Simulation summary

GaAs(110), with one OH on each top Ga and one H on each top As, Si atom (in Cl5Si2; bonded to 2 Cl and Si, and to O of the surface) of the adsorbed product of the step O-H* + Si2Cl6 → O-Si(SiCl3)Cl2* + HCl (SiCl3 = trichlorosilyl), coverage 0.74 per nm²; r2SCAN on r2SCAN+rVV10 geometries (remark: the surface is metastable, as it has a lower form; the product may have lower forms); net Bader charge of the silicon atom in the ground state: 2.50 e; Bader atomic charge q(Si) in the core-hole final state, hole charge counted: 1.69 e; Bader electrons gained by the adsorbate upon core-hole creation (overestimates the charge transfer): 0.28